aqueous-phase scission of the tantalum–oxygen bond in TaO(OH)2-OTaO(OH)2 (a molecular model for Ta2O5) by the F⁻ ion, 1 explicit waters added, 1 mol/L etchant, incoming group attaches to the metal first
functional: PBE0-D3(BJ)/SMD//B3LYP-D4
remark: this method missed its lab check; includes the metal's uptake of water; the metal may hold too few waters; with so few waters the separated reactants lie too high, so the etchant seems too reactive; forms with a further bridge, which can be much lower, were left out
Gibbs energy of the reactant complex relative to the separated reactants (25 °C): -42.4 kJ/mol
Gibbs energy of the intermediate relative to the separated reactants (with the bond whole and a new group other than water on the metal, 25 °C): -91.6 kJ/mol
Gibbs energy of the second transition state relative to the separated reactants (Ta-O breaks, 25 °C): -48.5 kJ/mol
Gibbs energy of the product complex relative to the separated reactants (25 °C): -55.5 kJ/mol

aqueous-phase silicon–oxygen bond scission by H2PO4⁻ in silicon oxynitride modeled as the Si(NH2)3-OSiH3 cluster, with 3 extra explicit water molecules and 1 M etchant, via an associative route
functional: ωB97M-V/C-PCM//B3LYP-D4
remark: this method missed its lab check
Gibbs energy of the reactant complex relative to the separated reactants (25 °C): 18.6 kJ/mol
Gibbs energy of the first transition state relative to the separated reactants (Si-O forms and H transfer, 25 °C): 53.7 kJ/mol
Gibbs energy of the first intermediate relative to the separated reactants (adduct, 25 °C): -3.3 kJ/mol
Gibbs energy of the second transition state relative to the separated reactants (H transfer, 25 °C): 17.1 kJ/mol
Gibbs energy of the second intermediate relative to the separated reactants (adduct, 25 °C): -4.7 kJ/mol
Gibbs energy of the third intermediate relative to the separated reactants (adduct, 25 °C): 41.6 kJ/mol

oxidation of GeH3-H at its Ge-H bond by NH3-containing aqueous H2O2, +3 explicit H2O, [preassociated etchant] = 1 M, one-step oxidation
functional: PBE0-D3(BJ)/SMD//B3LYP-D4
remark: this method missed its lab check
Gibbs energy of the reactant complex relative to the separated reactants (25 °C): 22.4 kJ/mol
Gibbs energy of the transition state relative to the separated reactants (Ge-O forms, H-O forms, Ge-H breaks, O-O breaks and H transfer, 25 °C): 134.3 kJ/mol
Gibbs energy of the product complex relative to the separated reactants (25 °C): -332.8 kJ/mol

Si–O bond cleavage in Si(OSiH3)F2-OSiH3 (a cluster model of SiO2) by H3PO4 in aqueous solution, without additional explicit water molecules, etchant 1 mol L⁻¹, associative route
functional: r²SCAN-D4/SMD//B3LYP-D4
remark: this method missed its lab check
Gibbs energy of the reactant complex relative to the separated reactants (25 °C): 24.7 kJ/mol
Gibbs energy of the first transition state relative to the separated reactants (Si-O forms, 25 °C): 42.9 kJ/mol
Gibbs energy of the intermediate relative to the separated reactants (adduct, 25 °C): 33.7 kJ/mol
Gibbs energy of the second transition state relative to the separated reactants (Si-O breaks and H transfer, 25 °C): 55.0 kJ/mol
Gibbs energy of the product complex relative to the separated reactants (25 °C): 37.6 kJ/mol

aqueous cleavage of the Si-O bond of Si(OH)3-OH by water (helped by F⁻), with 3 extra explicit water molecules and 1 M etchant, via an associative route
functional: PBE0-D3(BJ)/SMD//B3LYP-D4
remark: this method missed its lab check
Gibbs energy of the reactant complex relative to the separated reactants (25 °C): -1.0 kJ/mol
Gibbs energy of the first transition state relative to the separated reactants (Si-O forms and 2 H transfers, 25 °C): 78.0 kJ/mol
Gibbs energy of the first intermediate relative to the separated reactants (adduct, 25 °C): 59.0 kJ/mol
Gibbs energy of the second transition state relative to the separated reactants (2 H transfers, 25 °C): 69.1 kJ/mol
Gibbs energy of the second intermediate relative to the separated reactants (adduct, 25 °C): 58.7 kJ/mol
Gibbs energy of the third transition state relative to the separated reactants (Si-O breaks, 25 °C): 66.0 kJ/mol

aqueous oxidation of the Si-C bond of Si(OH)2F-CH3 (a cluster model of a low-k organosilicate) by peracetic acid, 3 extra explicit H2O, [etchant] = 1 M, multistep oxidation pathway
functional: ωB97M-V/C-PCM//B3LYP-D4
remark: this method missed its lab check
Gibbs energy of the reactant complex relative to the separated reactants (25 °C): 18.7 kJ/mol
Gibbs energy of the intermediate relative to the separated reactants (adduct, 25 °C): 65.8 kJ/mol
Gibbs energy of the product complex relative to the separated reactants (25 °C): -312.9 kJ/mol

HF2⁻-induced Ge–Ge cleavage of Ge(OH)F2-GeH3 in water (cluster model for Ge), with 3 extra explicit water molecules and 1 M etchant, via an associative route
functional: ωB97M-V/C-PCM//B3LYP-D4
remark: this method missed its lab check
Gibbs energy of the reactant complex relative to the separated reactants (25 °C): 28.6 kJ/mol
Gibbs energy of the first intermediate relative to the separated reactants (adduct, 25 °C): -1.1 kJ/mol
Gibbs energy of the second transition state relative to the separated reactants (Ge-F forms and 3 H transfers, 25 °C): 33.9 kJ/mol
Gibbs energy of the second intermediate relative to the separated reactants (adduct, 25 °C): -4.0 kJ/mol
Gibbs energy of the third transition state relative to the separated reactants (Ge-Ge breaks and H transfer, 25 °C): 129.5 kJ/mol
Gibbs energy of the third intermediate relative to the separated reactants (with the bond broken and a new group on the center, 25 °C): 104.8 kJ/mol

the aqueous cleavage of the Si-N bond of Si(OH)3-NHSi(OH)3 (a cluster model of silicon nitride) by H2PO4⁻, 3 further explicit waters, etchant at 1 mol/L, associative path
functional: LC-ωPBE-D3(BJ)/SMD//B3LYP-D4
remark: this method missed its lab check
Gibbs energy of the reactant complex relative to the separated reactants (25 °C): -12.4 kJ/mol
Gibbs energy of the first transition state relative to the separated reactants (Si-O forms, 25 °C): 44.4 kJ/mol
Gibbs energy of the intermediate relative to the separated reactants (adduct, 25 °C): -2.8 kJ/mol
Gibbs energy of the second transition state relative to the separated reactants (Si-N breaks, 25 °C): 6.6 kJ/mol
Gibbs energy of the product complex relative to the separated reactants (25 °C): -43.7 kJ/mol